At the GGA-PBE level, a Pt2 S2 Se1 Te1(010) slab in Cm, no. 8 (7.5-Å-thick slab) (remark: doubtful: it includes the strain energy of another functional's geometry) shows a γ_surf of 1.0 J/m2.
According to DFT-LDA, a neutral Si_Sn center (site 3 of 3) in Si1 Sn1 in Imm2, no. 44 (simulation box of 30 atoms) has an average nearest-neighbor outward relaxation at the defect site of -0.181 Å and a maximum atomic displacement in the host lattice of 0.195 Å.
At the rSCAN level, an Ag2 Li1(0001) slab in P-3m1, no. 164 (20.5-Å-thick slab) shows a density of states within about 0.2 eV of the Fermi energy of 0.274 states/eV per atom.
At the r2SCAN0 level, a neutral S_Al center in Al2 S3 in R-3c, no. 167 (simulation box of 30 atoms) (remark: doubtful) shows a calculated widest DOS gap near the Fermi level EF of 2.014 eV. When undoped Al2 S3 (α, P61) is measured, the band gap is 4.1 eV (300 K).
At the GGA-PBEsol level, Mo3 Se3 Tl1 in P6_3/m, no. 176 shows an average volume per atom of 22 Å³ per atom.
According to DFT-LDA, a neutral Vac_Cl center in Cl6 Cs1 Pd1 Rb1 in F-43m, no. 216 (vs. pure elements, 36 atoms/cell) (remark: doubtful: it includes the strain energy of another functional's geometry) has a ΔEf of 1.9 eV.
At the GGA-PBE level, Hf1 Si2 Zr1 in P2_1/m, no. 11 shows a density of states within about 0.2 eV of the Fermi energy of 0.243 states/eV per atom.
At the vdW-DF-C09 level, the (100) surface of In2O3 in Pbcn (8.0 Å film) shows an EA of 4.7 eV. When In2O3 (Ia-3) is measured, the electron affinity is 4.5 eV.
According to revPBE, a Li_Ni center in hexagonal perovskite RbNiCl3 (on 1 of 6 sublattice sites) has a net spin magnetization integrated over the cell of 9 μ_B and a maximum local spin moment of 1.315 μ_B.
At the GGA-PBEsol level, Cu3 Sb1 Se4 in Fmm2, no. 42 shows a density of states within about 0.4 eV of the Fermi energy of 0.381 states/eV per atom.
At the r2SCAN meta-GGA level, the (010) surface of TaNbP2 in Pmm2 (5.0 Å film) shows a ⟨dNN⟩ of 2.445 Å, a separation of the film's two opposite outermost atomic planes of 3.383 Å and a separation of the closest pair of atoms of 2.355 Å.
According to PBEsol+D3, a chalcopyrite AgGaSe2(110) slab in I-42d, no. 122 (4.2-Å-thick slab) (remark: doubtful: it includes the strain energy of another functional's geometry) has a γ_surf of 0.5 J/m2.
At the GGA-PBEsol level, Ta substituting for Nb in NbC in I4/mmm (under -0.8% of biaxial strain in the (001) plane, 1 in 16) shows a substitution energy of -0.1 eV.
At the GGA-PBE level, a Pb_Cd center in hcp Cd in P6_3/mmc, no. 194 (+2% biaxial strain in the (0001) plane, 1/36 doping) shows a lattice parameter along the a axis of 3.096 Å, a lattice parameter c of 5.540 Å, an average bond length at the dopant site (12 nearest neighbors) of 3.262 Å and a volume change per atom of 6.058 %.
At the GGA-PBEsol level, an Al_Ge center in Ge1 Si4 in Cm, no. 8 (on 1 of 6 sublattice sites) shows a lattice parameter along the a axis of 6.696 Å, a lattice constant b of 19.42 Å, a lattice parameter c of 3.870 Å, an average bond length at the dopant site (4 nearest neighbors) of 2.429 Å and a volume change per atom of 0.503 %.
According to GGA-PBEsol, a (001)-oriented film of In1 N3 Sc2 (≈10-Å-thick layer, film plane {110} in the underlying cubic frame, outermost Sc exchanged for Y) has an E_vac − E_VBM of 2.9 eV.
At the optB86b-vdW level, a sheet of AsPTe3 in C2/m (1 layer) shows a CBM effective mass of 0.12 mₑ.
According to GGA-PBEsol, MgCd2ZnTe2S2 in P1 has a calculated density of 4.859 g cm⁻³, a ⟨dNN⟩ of 2.479 Å, a lattice parameter along the a axis of 6.007 Å, a lattice constant b of 6.031 Å, a lattice parameter c of 7.298 Å and a mean Te–neighbor distance (4 nearest neighbors) of 2.748 Å.
At the r2SCAN+rVV10 level, Ge2 Sb2 Sn1 Te6 in Cm, no. 8 shows a density of states within about 0.4 eV of the Fermi energy of 0.175 states/eV per atom.
At the SevenNet-0 (machine-learned potential) level, the (11-20) surface of AlBAsSb in R3m (3.9 Å film) shows a γ_surf of 0.3 J/m2.
At the r2SCAN meta-GGA level, a Se_As center in As2 C1 Ca2 Y2 in P-6m2, no. 187 (dopant: Se, 12.5%) (remark: doubtful) shows a density of states within about 0.4 eV of the Fermi energy of 0.175 states/eV per atom.
According to GGA-PBEsol, alpha-Ta2C in P-3m1 has a density of states within about 0.2 eV of the Fermi energy of 0.236 states/eV per atom and a mean carrier speed at the Fermi energy of 4.387 10⁵ m/s.
According to GGA-PBEsol, Sc2InGaN4 in Pmm2 has a mean Ga–neighbor distance (6 nearest neighbors) of 2.210 Å.
At the optB88-vdW level, an Al2 Ga3 P5(11-20) slab in R3m, no. 160 (3.9-Å-thick slab) shows an E_vac − E_VBM of 5.8 eV.